am-In₂O₃, In atom (bonded to 6 O at 2.07 to 2.27 Å), defect-free, melt-quenched sample 7; DFT (r2SCAN) (remark: such values missed their lab check, which had only other elements; a learned potential made the glass); ¹¹⁵In quadrupolar coupling constant C_Q: 92 MHz; asymmetry parameter η of the electric field gradient tensor: 0.63
a-In-Ga-O (cation ratio In:Ga = 3:1), In atom (bonded to 4 O; 3.26 Å from the defect) at an O vacancy holding two H (charge +2; as one H on metal and a hydroxyl; the missing O was bonded to 2 In and 2 Ga; nearest metals Ga at 1.8 Å, In at 2.4 Å, Ga at 2.4 Å, In at 2.4 Å and Ga at 3.4 Å); DFT (r2SCAN) (remark: such values missed their lab check, which had only other elements; a learned potential made the glass); ¹¹⁵In quadrupolar coupling constant C_Q: 158 MHz; asymmetry parameter η of the electric field gradient tensor: 0.89